Relaxed structures from a DFT study of these cases:
- bis(ethylcyclopentadienyl)ruthenium adsorbed on a full inhibitor layer of (3-aminopropyl)triethoxysilane (bound by APTES → SiC9H22NO3* + H*; 1.7 per nm²) on amorphous Si3N4 with 4.3 NH2 and 4.3 NH per nm²
- the reaction N-H* + Ru(EtCp)2 → N-Ru(EtCp)* + EtCpH (Ru(EtCp)2 = bis(ethylcyclopentadienyl)ruthenium) at a full inhibitor layer of (3-aminopropyl)triethoxysilane (bound by APTES → SiC9H22NO3* + H*; 1.7 per nm²) on amorphous Si3N4 with 4.3 NH2 and 4.3 NH per nm²
- the reaction [C9H21NO3Si]H* + Ru(EtCp)2 → [C9H21NO3Si]Ru(EtCp)* + EtCpH (Ru(EtCp)2 = bis(ethylcyclopentadienyl)ruthenium) at a full inhibitor layer of (3-aminopropyl)triethoxysilane (bound by APTES → SiC9H22NO3* + H*; 1.7 per nm²) on amorphous Si3N4 with 4.3 NH2 and 4.3 NH per nm²
- bis(ethylcyclopentadienyl)ruthenium adsorbed on a full inhibitor layer of (3-aminopropyl)triethoxysilane (bound by APTES → SiC9H22NO3* + H*; 1.7 per nm²), less one molecule per cell, on amorphous Si3N4 with 4.3 NH2 and 4.3 NH per nm²
- the reaction N-H* + Ru(EtCp)2 → N-Ru(EtCp)* + EtCpH (Ru(EtCp)2 = bis(ethylcyclopentadienyl)ruthenium) at a full inhibitor layer of (3-aminopropyl)triethoxysilane (bound by APTES → SiC9H22NO3* + H*; 1.7 per nm²), less one molecule per cell, on amorphous Si3N4 with 4.3 NH2 and 4.3 NH per nm²
- the reaction [C9H21NO3Si]H* + Ru(EtCp)2 → [C9H21NO3Si]Ru(EtCp)* + EtCpH (Ru(EtCp)2 = bis(ethylcyclopentadienyl)ruthenium) at a full inhibitor layer of (3-aminopropyl)triethoxysilane (bound by APTES → SiC9H22NO3* + H*; 1.7 per nm²), less one molecule per cell, on amorphous Si3N4 with 4.3 NH2 and 4.3 NH per nm²

They can include metastable forms and reference structures, such as a clean host or a free molecule. Learned potentials proposed many of the starting structures, and made any amorphous part.

A slab (C18H74N48O6Si33), relaxed in r2SCAN+rVV10 with the first 39 atoms held:
179
Lattice="10.7284 0 0 0.5929 10.8538 0 0 0 30" pbc="T T F"
H 2.188 4.547 6
H 5.754 2.33 6.18
H 10.494 4.261 6.169
H 3.997 7.335 6.398
H 6.981 8.052 6.418
H 3.483 2.948 6.589
H 6.258 10.457 6.727
H 5.228 4.859 6.786
Si 1.007 4.577 6.898
H 1.956 8.568 7.009
H 10.335 1.802 7.178
N 3.734 6.919 7.282
Si 5.192 1.868 7.478
N 3.711 2.662 7.536
N 8.811 6.255 7.483
H 2.967 10.382 7.474
N 5.474 0.144 7.553
H 8.732 0.884 7.606
H 11.187 8.916 7.608
N 0.959 6.191 7.706
Si 7.428 7.49 7.714
N 8.138 0.096 7.828
Si 4.791 5.75 7.882
Si 2.231 7.385 7.867
N 10.335 8.554 8.019
N 1.193 3.546 8.275
Si 10.277 6.88 8.401
N 3.258 10.443 8.433
Si 10.619 2.415 8.501
N 6.178 6.616 8.522
Si 6.697 0.455 8.707
N 6.376 2.136 8.839
Si 2.889 3.427 8.774
Si 9.291 9.658 8.783
Si 8.696 4.95 8.914
N 7.897 8.588 8.904
N 9.094 3.269 8.985
N 3.942 4.813 9.137
N 2.371 7.853 9.543
N 0.512 1.154 9.539
Si 2.225 0.784 9.609
Si 3.466 9.246 9.622
Si 7.536 3.025 9.803
N 9.798 5.963 9.786
N 7.268 4.738 9.886
N 3.056 2.23 10.001
N 4.948 8.603 10.012
Si 6.604 8.92 10.007
Si 6.41 6.188 10.214
N 7.006 10.537 10.338
N 9.515 10.687 10.286
Si 10.432 0.332 10.838
Si 3.947 4.994 10.845
N 3.306 10.522 10.816
Si 2.015 7.014 11.119
N 5.021 6.198 11.247
N 6.919 7.635 11.152
N 2.332 5.275 11.299
N 0.841 9.655 11.3
N 8.065 2.554 11.382
Si 10.082 5.752 11.444
H 1.838 9.625 11.438
Si 8.322 10.422 11.494
N 4.606 3.656 11.612
Si 4.76 7.868 11.633
Si 3.601 2.332 11.661
N 0.43 7.042 11.74
N 10.584 4.133 11.817
H 7.307 2.656 12.058
N 3.049 7.921 12.202
N 8.983 8.897 12.218
N 10.469 1.305 12.279
Si 9.557 2.791 12.275
H 5.302 3.781 12.338
Si 10.674 8.608 12.293
Si 4.099 10.538 12.343
N 4.472 1.079 12.423
Si 1.484 4.181 12.414
N 8.795 6.086 12.528
Si 7.944 7.555 12.526
N 2.158 2.576 12.608
N 5.135 9.19 12.725
H 6.089 9.539 12.763
N 7.142 0.256 12.974
H 8.338 5.315 12.998
Si 1.201 1.237 13.303
N 2.733 10.587 13.41
Si 5.783 1.167 13.546
Si 2.419 8.85 13.635
H 8.29 10.759 13.75
N 6.205 2.816 13.807
N 0.708 8.743 13.848
N 9.091 3.122 13.925
N 1.441 4.79 14.039
N 7.058 7.484 13.999
H 7.173 3.013 14.086
H 1.218 5.775 14.126
H 6.332 8.146 14.22
H 5.57 3.419 14.31
H 9.648 3.876 14.316
H 9.24 2.318 14.528
H 11.16 8.046 14.533
H 2.287 4.622 14.57
H 7.578 7.215 14.822
H 4.091 7.783 14.842
N 0.739 1.586 14.929
N 3.16 8.141 15.01
N 5.355 0.481 15.071
H 5.827 10.332 15.121
H 0.788 2.558 15.208
H 4.181 2.187 15.384
H 1.193 1.005 15.619
H 3.339 0.698 15.669
C 4.31 1.184 15.811
C 3.008 8.685 16.352
H 3.339 9.735 16.422
H 1.483 5.926 16.558
H 1.944 8.677 16.614
H 10.545 5.591 17.043
H 4.847 7.885 17.088
H 1.061 4.342 17.229
C 4.584 1.345 17.3
C 0.864 5.414 17.296
H 3.468 6.825 17.299
H 5.592 1.751 17.432
C 3.786 7.869 17.373
H 2.532 1.955 17.642
H 3.661 3.288 17.566
H 11.053 10.16 17.733
H 4.58 0.358 17.778
C 3.541 2.266 17.946
H 1.339 0.008 18.003
H 10.296 1.753 18.096
C 0.963 10.653 18.476
C 1.17 5.921 18.685
O 0.911 7.325 18.752
C 3.632 8.382 18.808
C 10.465 1.088 18.947
H 2.214 5.702 18.946
H 3.998 9.413 18.887
H 9.503 0.885 19.421
H 0.548 5.412 19.429
H 4.271 7.794 19.475
Si 1.919 8.345 19.547
H 6.768 2.6 19.56
O 1.163 9.789 19.59
H 0.383 1.597 19.663
Si 3.553 2.312 19.793
H 6.041 1.13 20.222
O 3.287 0.765 20.258
O 2.387 3.335 20.291
C 6.194 2.201 20.403
O 4.939 2.877 20.461
O 2.12 7.877 21.103
H 2.414 5.136 21.271
C 2.325 4.071 21.512
H 4.62 9.346 21.463
C 3.015 0.384 21.609
H 10.901 4.048 21.556
H 2.604 10.803 21.629
H 7.921 1.935 21.658
C 6.943 2.418 21.698
H 0.436 6.846 21.715
H 7.089 3.484 21.876
H 11.097 8.599 21.944
C 1.026 7.725 22.006
C 4.632 10.236 22.092
H 5.636 10.667 22.075
C 1.011 3.793 22.208
H 3.174 3.812 22.154
H 3.014 1.268 22.261
H 6.384 2.004 22.539
H 0.925 2.737 22.472
H 0.93 4.386 23.122
H 4.406 9.929 23.115
C 1.567 7.561 23.406
H 2.244 6.706 23.456
H 2.122 8.451 23.706
H 0.753 7.403 24.117

A slab (C32H92N48O6RuSi33), relaxed in r2SCAN+rVV10 with the first 39 atoms held:
212
Lattice="10.7284 0 0 0.5929 10.8538 0 0 0 32.5" pbc="T T F"
H 2.188 4.547 6
H 5.754 2.33 6.18
H 10.494 4.261 6.169
H 3.997 7.335 6.398
H 6.981 8.052 6.418
H 3.483 2.948 6.589
H 6.258 10.457 6.727
H 5.228 4.859 6.786
Si 1.007 4.577 6.898
H 1.956 8.568 7.009
H 10.335 1.802 7.179
N 3.734 6.919 7.282
Si 5.192 1.868 7.478
N 3.711 2.662 7.536
N 8.811 6.255 7.483
H 2.967 10.382 7.474
N 5.474 0.144 7.553
H 8.732 0.884 7.606
H 11.187 8.916 7.608
N 0.959 6.191 7.706
Si 7.428 7.49 7.714
N 8.138 0.096 7.828
Si 4.791 5.75 7.882
Si 2.231 7.385 7.867
N 10.335 8.554 8.019
N 1.193 3.546 8.275
Si 10.277 6.88 8.401
N 3.258 10.443 8.433
Si 10.619 2.415 8.501
N 6.178 6.616 8.522
Si 6.697 0.455 8.707
N 6.376 2.136 8.839
Si 2.889 3.427 8.774
Si 9.291 9.658 8.783
Si 8.696 4.95 8.914
N 7.897 8.588 8.904
N 9.094 3.269 8.985
N 3.942 4.813 9.137
N 2.371 7.853 9.543
N 0.517 1.159 9.544
Si 2.23 0.784 9.61
Si 3.473 9.243 9.615
Si 7.532 3.029 9.803
N 9.795 5.962 9.785
N 7.265 4.739 9.876
N 3.065 2.232 10.005
N 4.951 8.594 10.006
Si 6.609 8.916 10.021
Si 6.429 6.197 10.223
N 7.007 10.536 10.337
N 9.516 10.69 10.285
Si 10.429 0.342 10.841
Si 3.963 4.99 10.849
N 3.314 10.515 10.807
Si 2.008 7.005 11.104
N 6.949 7.635 11.154
N 2.344 5.272 11.304
N 5.032 6.199 11.26
N 0.844 9.668 11.303
N 8.056 2.568 11.388
Si 10.064 5.758 11.442
H 1.845 9.629 11.407
Si 8.324 10.417 11.492
N 4.635 3.653 11.623
Si 4.73 7.868 11.621
Si 3.611 2.337 11.665
N 0.428 7.037 11.721
N 10.578 4.149 11.843
H 7.294 2.633 12.059
N 3.025 7.916 12.181
N 9.005 8.915 12.239
N 10.462 1.324 12.282
Si 9.544 2.806 12.282
Si 10.684 8.602 12.277
Si 4.101 10.54 12.331
N 4.472 1.074 12.42
H 5.256 3.789 12.414
Si 1.487 4.195 12.421
N 8.761 6.095 12.5
N 2.165 2.594 12.608
Si 7.948 7.595 12.569
N 5.072 9.165 12.724
N 7.17 0.267 12.961
H 6.008 9.322 13.076
H 8.573 5.426 13.23
Si 1.199 1.256 13.292
N 2.719 10.615 13.381
Si 5.768 1.07 13.555
Si 2.429 8.88 13.601
H 8.306 10.743 13.732
H 6.19 7.188 13.819
N 0.729 8.697 13.836
N 9.079 3.127 13.938
N 6.146 2.688 13.971
N 7.049 7.694 14.025
N 1.452 4.813 14.054
H 1.32 5.817 14.122
H 7.126 2.904 14.161
H 9.674 3.841 14.351
H 4.59 4.736 14.388
H 0.513 7.908 14.438
H 9.17 2.305 14.528
H 7.082 5.03 14.51
H 2.28 4.581 14.591
H 4.586 6.44 14.586
H 5.569 3.133 14.669
N 0.765 1.595 14.934
N 5.334 0.226 14.997
N 3.165 8.296 15.038
H 4.175 8.382 15.011
H 5.906 10.067 14.977
C 4.947 5.523 15.067
H 0.706 2.579 15.171
C 6.44 5.421 15.287
H 9.728 9.009 15.377
H 1.394 1.145 15.586
H 4.097 1.806 15.61
C 4.386 0.798 15.94
H 3.451 0.223 15.955
Ru 7.526 7.213 15.955
C 9.171 8.594 16.205
C 2.645 8.732 16.328
H 2.285 9.778 16.306
C 4.397 5.377 16.447
H 7.493 10.032 16.446
H 1.774 8.121 16.604
C 6.685 5.229 16.652
H 3.342 5.461 16.681
H 10.299 6.707 16.706
C 7.997 9.134 16.776
C 9.458 7.362 16.894
H 7.554 4.715 17.045
H 4.587 9.183 17.074
H 5.917 1.421 17.277
C 4.956 0.903 17.351
C 5.381 5.225 17.359
H 4.052 7.554 17.406
C 3.718 8.592 17.389
H 0.429 4.52 17.748
H 5.768 10.748 17.722
C 7.566 8.247 17.836
H 2.127 4.05 17.851
H 3.914 2.674 17.973
C 8.524 7.196 17.963
H 7.505 2.667 18.082
H 3.023 1.201 18.284
C 4.03 1.641 18.315
H 0.66 10.437 18.259
C 1.229 4.242 18.438
H 8.952 1.73 18.457
H 6.689 8.391 18.451
H 2.924 10.07 18.744
C 5.175 4.972 18.822
H 9.418 5.463 18.774
O 1.835 6.542 18.801
C 3.257 9.027 18.774
C 8.107 2.264 18.898
H 0.952 3.312 18.941
H 4.2 4.499 18.95
H 7.694 5.529 19.029
C 8.596 6.139 19.022
H 9.823 10.179 19.022
H 6.957 0.467 19.189
H 5.909 4.238 19.169
C 10.901 10.099 19.183
O 11.169 8.717 19.387
H 8.49 3.102 19.485
C 1.474 5.328 19.462
H 4.388 6.862 19.513
Si 1.906 8.005 19.535
H 4.097 9.032 19.474
H 6.132 6.737 19.704
C 7.28 1.342 19.766
C 5.199 6.181 19.756
Si 4.578 1.653 20.084
H 2.278 5.031 20.144
H 0.572 5.485 20.066
H 10.529 1.148 20.181
O 6.157 2.044 20.303
C 0.018 0.093 20.363
C 8.806 6.718 20.422
H 1.094 0 20.539
H 9.719 7.31 20.466
H 7.878 0.972 20.606
H 6.276 9.545 20.598
H 7.977 7.374 20.7
O 4.29 0.202 20.794
O 3.675 2.79 20.824
H 5.059 5.855 20.79
O 2.234 7.759 21.121
H 8.855 5.917 21.164
H 10.818 10.643 21.273
C 5.824 10.166 21.384
H 4.323 8.717 21.923
H 6.632 10.736 21.856
H 11.166 8.335 21.975
C 3.574 2.946 22.236
H 1.443 3.215 22.163
C 1.421 7.951 22.268
H 0.756 5.905 22.432
C 5.122 9.29 22.396
H 1.956 1.551 22.491
H 3.813 3.988 22.47
H 4.312 2.315 22.748
C 2.174 2.601 22.695
H 5.833 8.592 22.844
H 1.9 8.711 22.896
C 1.278 6.652 23.033
H 4.69 9.902 23.192
H 2.26 6.256 23.295
H 2.063 2.782 23.766
H 0.71 6.812 23.952

A slab (C25H82N48O6RuSi33), relaxed in r2SCAN+rVV10 with the first 39 atoms held:
195
Lattice="10.7284 0 0 0.5929 10.8538 0 0 0 32.5" pbc="T T F"
H 2.188 4.547 6
H 5.754 2.33 6.18
H 10.494 4.261 6.169
H 3.997 7.335 6.398
H 6.981 8.052 6.418
H 3.483 2.948 6.589
H 6.258 10.457 6.727
H 5.228 4.859 6.786
Si 1.007 4.577 6.898
H 1.956 8.568 7.009
H 10.335 1.802 7.179
N 3.734 6.919 7.282
Si 5.192 1.868 7.478
N 3.711 2.662 7.536
N 8.811 6.255 7.483
H 2.967 10.382 7.474
N 5.474 0.144 7.553
H 8.732 0.884 7.606
H 11.187 8.916 7.608
N 0.959 6.191 7.706
Si 7.428 7.49 7.714
N 8.138 0.096 7.828
Si 4.791 5.75 7.882
Si 2.231 7.385 7.867
N 10.335 8.554 8.019
N 1.193 3.546 8.275
Si 10.277 6.88 8.401
N 3.258 10.443 8.433
Si 10.619 2.415 8.501
N 6.178 6.616 8.522
Si 6.697 0.455 8.707
N 6.376 2.136 8.839
Si 2.889 3.427 8.774
Si 9.291 9.658 8.783
Si 8.696 4.95 8.914
N 7.897 8.588 8.904
N 9.094 3.269 8.985
N 3.942 4.813 9.137
N 2.371 7.853 9.543
N 0.498 1.14 9.547
Si 2.22 0.777 9.617
Si 3.481 9.244 9.616
Si 7.537 3.028 9.795
N 9.803 5.953 9.784
N 7.26 4.728 9.86
N 3.045 2.232 10
N 4.957 8.588 10.018
Si 6.622 8.908 10.04
Si 6.448 6.191 10.21
N 9.51 10.607 10.335
N 7.005 10.536 10.354
Si 3.96 5.026 10.845
N 3.327 10.513 10.815
Si 10.425 0.314 10.856
Si 1.969 7.014 11.107
N 7.08 7.586 11.074
N 2.33 5.289 11.294
N 5.055 6.223 11.261
N 0.847 9.648 11.34
N 8.084 2.562 11.365
Si 10.047 5.74 11.443
H 1.844 9.629 11.482
Si 8.292 10.44 11.548
Si 3.605 2.364 11.647
N 4.612 3.687 11.611
Si 4.678 7.87 11.618
N 0.384 7.046 11.746
N 10.589 4.138 11.84
H 7.327 2.596 12.041
N 3.012 7.892 12.191
N 10.481 1.307 12.288
Si 9.561 2.793 12.277
Si 4.17 10.557 12.321
N 4.492 1.123 12.382
H 5.259 3.803 12.387
Si 1.492 4.198 12.418
Si 10.682 8.61 12.36
N 8.705 6.007 12.471
Si 7.926 7.521 12.541
N 8.969 8.939 12.482
N 2.171 2.598 12.612
N 5.193 9.196 12.595
N 7.206 0.415 12.973
Si 1.23 1.239 13.29
H 8.639 5.417 13.289
N 2.795 10.607 13.399
Si 5.765 1.174 13.534
H 5.659 9.078 13.485
Si 2.492 8.877 13.616
H 7.768 0.092 13.767
N 6.101 2.83 13.914
N 9.08 3.114 13.93
N 0.801 8.725 13.855
N 1.441 4.827 14.041
H 7.066 3.083 14.132
H 1.248 5.82 14.119
N 7.183 7.713 14.062
H 9.702 3.787 14.368
H 9.09 2.28 14.51
H 5.46 3.317 14.526
H 6.528 7.053 14.462
H 2.245 4.606 14.615
H 0.498 8.101 14.59
H 3.699 7.289 14.807
N 5.241 0.339 14.931
N 0.793 1.55 14.935
N 3.351 8.228 14.952
Ru 8.438 8.869 15.033
H 0.599 2.517 15.165
H 6.216 10.296 15.203
H 3.814 1.792 15.336
H 1.495 1.208 15.578
H 10.798 10.468 15.744
C 4.22 0.88 15.798
H 3.367 0.192 15.868
H 7.783 0.686 16.19
C 9.959 9.957 16.193
C 2.977 8.471 16.334
C 8.673 10.521 16.397
H 2.776 9.542 16.456
H 2.052 7.948 16.622
H 10.702 7.866 16.553
C 9.89 8.581 16.563
H 10.958 5.174 16.755
C 7.812 9.493 16.937
C 8.563 8.282 17.045
H 5.009 8.537 16.969
H 5.624 1.815 17.115
H 1.496 4.007 17.14
H 4.246 6.964 17.145
C 4.715 1.21 17.2
H 6.783 9.608 17.243
H 8.723 6.184 17.331
C 4.083 8.04 17.282
H 7.075 6.794 17.363
C 0.604 4.501 17.53
H 5.008 0.277 17.693
H 3.477 2.933 17.665
H 10.574 3.737 17.722
C 8.1 7.013 17.68
H 2.724 1.39 18.049
H 7.491 2.958 17.96
C 3.68 1.933 18.063
H 1.4 10.059 18.295
O 1.915 6.249 18.506
H 8.828 2.083 18.72
C 0.929 5.257 18.798
C 3.785 8.322 18.758
C 7.932 2.675 18.919
H 3.749 9.404 18.94
H 10.491 10 18.928
H 6.714 0.93 19.234
H 10.752 5.735 19.193
C 8.156 7.117 19.207
C 0.813 9.87 19.202
H 8.222 3.587 19.444
H 4.622 7.962 19.368
H 9.161 7.392 19.536
Si 2.261 7.52 19.472
H 1.324 4.579 19.563
H 7.47 7.891 19.561
O 0.968 8.515 19.616
C 6.956 1.869 19.747
H 7.874 6.175 19.681
Si 4.243 2.069 19.817
H 0.456 1.01 19.98
O 5.774 2.63 20.001
C 1.21 10.831 20.302
O 4.159 0.543 20.422
O 3.265 3.134 20.559
H 2.267 10.725 20.557
H 7.408 1.608 20.71
O 2.56 6.96 20.984
H 6.381 10.434 21.227
H 0.611 10.654 21.199
C 4.854 0.046 21.562
H 10.621 6.817 21.554
H 4.315 9.068 21.613
C 3.389 3.609 21.899
H 3.205 4.686 21.869
H 5.126 0.869 22.236
C 1.886 7.339 22.177
H 1.686 8.416 22.17
H 4.413 3.458 22.261
H 0.782 5.495 22.332
C 4.591 9.884 22.283
H 1.375 3.055 22.412
C 0.593 6.57 22.353
H 3.674 10.341 22.659
H 2.581 1.836 22.829
C 2.388 2.91 22.793
H 2.573 7.134 23.004
H 5.137 9.461 23.129
H 10.854 6.821 23.309
H 2.436 3.306 23.811

A slab (C18H74N48O6Si33), relaxed in r2SCAN+rVV10 with the first 39 atoms held:
179
Lattice="10.7284 0 0 0.5929 10.8538 0 0 0 30" pbc="T T F"
H 2.188 4.547 6
H 5.754 2.33 6.18
H 10.494 4.261 6.169
H 3.997 7.335 6.398
H 6.981 8.052 6.418
H 3.483 2.948 6.589
H 6.258 10.457 6.727
H 5.228 4.859 6.786
Si 1.007 4.577 6.898
H 1.956 8.568 7.009
H 10.335 1.802 7.178
N 3.734 6.919 7.282
Si 5.192 1.868 7.478
N 3.711 2.662 7.536
N 8.811 6.255 7.483
H 2.967 10.382 7.474
N 5.474 0.144 7.553
H 8.732 0.884 7.606
H 11.187 8.916 7.608
N 0.959 6.191 7.706
Si 7.428 7.49 7.714
N 8.138 0.096 7.828
Si 4.791 5.75 7.882
Si 2.231 7.385 7.867
N 10.335 8.554 8.019
N 1.193 3.546 8.275
Si 10.277 6.88 8.401
N 3.258 10.443 8.433
Si 10.619 2.415 8.501
N 6.178 6.616 8.522
Si 6.697 0.455 8.707
N 6.376 2.136 8.839
Si 2.889 3.427 8.774
Si 9.291 9.658 8.783
Si 8.696 4.95 8.914
N 7.897 8.588 8.904
N 9.094 3.269 8.985
N 3.942 4.813 9.137
N 2.371 7.853 9.543
N 0.514 1.158 9.543
Si 2.226 0.785 9.61
Si 3.466 9.246 9.621
Si 7.535 3.026 9.804
N 9.799 5.959 9.784
N 7.267 4.739 9.884
N 3.065 2.229 10
N 4.945 8.602 10.015
Si 6.601 8.919 10.003
Si 6.408 6.187 10.213
N 7.001 10.536 10.333
N 9.512 10.692 10.288
Si 10.431 0.337 10.841
Si 3.951 4.991 10.846
N 3.306 10.521 10.814
Si 2.019 7.015 11.124
N 6.917 7.633 11.144
N 5.02 6.198 11.248
N 2.338 5.277 11.308
N 0.837 9.656 11.285
N 8.067 2.558 11.384
Si 10.083 5.75 11.441
H 1.833 9.624 11.434
Si 8.314 10.428 11.49
N 4.626 3.652 11.605
Si 4.763 7.868 11.64
Si 3.612 2.333 11.661
N 0.429 7.043 11.728
N 10.586 4.134 11.826
H 7.308 2.627 12.06
N 3.049 7.917 12.219
N 8.971 8.898 12.22
N 10.474 1.309 12.288
Si 9.558 2.793 12.281
Si 10.665 8.608 12.275
Si 4.099 10.539 12.338
N 4.473 1.076 12.433
H 5.286 3.793 12.361
Si 1.488 4.187 12.423
N 8.794 6.083 12.521
Si 7.935 7.548 12.519
N 2.168 2.587 12.6
N 5.141 9.197 12.724
H 6.095 9.547 12.747
N 7.135 0.274 12.961
H 8.349 5.312 13.002
Si 1.216 1.248 13.298
N 2.735 10.596 13.402
Si 5.768 1.158 13.576
Si 2.413 8.867 13.638
H 8.265 10.754 13.739
N 0.7 8.748 13.82
N 6.176 2.799 13.874
N 9.085 3.125 13.928
N 1.43 4.798 14.049
N 7.026 7.444 13.976
H 7.142 3.042 14.11
H 1.187 5.779 14.133
H 6.347 8.147 14.225
H 9.656 3.857 14.338
H 5.523 3.38 14.381
H 9.16 2.315 14.537
H 11.149 8.076 14.525
H 2.27 4.642 14.591
H 7.541 7.143 14.791
N 0.804 1.585 14.936
H 4.002 7.747 14.916
H 5.554 10.352 15.049
N 5.395 0.413 15.086
N 3.144 8.258 15.071
H 8.741 9.116 15.138
H 0.71 2.561 15.187
H 1.428 1.131 15.59
H 9.647 0.116 15.727
H 7.966 0.572 16.035
H 1.141 9.643 16.053
H 3.623 10.08 16.068
C 8.923 9.323 16.195
C 4.992 1.148 16.28
H 3.916 1.399 16.273
H 5.531 2.1 16.292
C 3.187 9.091 16.276
C 9.368 10.76 16.354
H 9.685 8.63 16.556
H 7.999 9.134 16.747
C 1.796 9.309 16.861
H 3.825 8.608 17.024
H 1.402 8.342 17.195
H 6.374 0.177 17.612
C 5.305 0.402 17.572
H 1.49 0.464 17.646
H 5.374 10.293 17.557
O 9.064 0.256 17.708
C 1.756 10.332 18.001
H 3.876 1.573 18.712
H 11.024 6.52 18.703
Si 10.782 10.51 18.722
C 4.906 1.209 18.812
H 2.466 10.07 18.794
H 5.543 2.095 18.899
H 8.34 2.304 19.092
H 7.681 8.759 19.114
O 10.223 9.029 19.182
H 5.927 8.55 19.338
C 10.689 6.739 19.718
H 9.622 6.522 19.779
C 6.875 8.75 19.853
O 10.29 0.674 19.991
H 1.302 8.398 19.996
C 8.625 2.439 20.136
C 10.954 8.187 20.065
H 9.396 3.21 20.189
Si 4.998 0.239 20.385
H 0.489 6.075 20.406
H 7.198 6.702 20.435
O 6.839 10.037 20.472
O 4.18 10.26 20.471
H 8.348 0.371 20.682
C 9.135 1.132 20.707
H 7.749 2.777 20.694
C 7.135 7.688 20.898
H 10.649 8.401 21.097
H 3.356 8.59 21.309
H 8.076 7.89 21.413
O 5.225 1.269 21.631
H 6.334 7.666 21.64
C 3.74 9.563 21.634
H 9.445 1.261 21.749
H 1.835 10.563 21.662
H 4.585 9.365 22.306
C 2.662 10.354 22.342
H 2.465 0.456 22.691
H 6.383 0.085 22.872
C 5.673 0.917 22.937
H 7.198 2.435 23.019
H 2.282 9.798 23.204
H 4.815 0.584 23.533
C 6.319 2.121 23.584
H 5.618 2.955 23.623
H 6.632 1.881 24.603
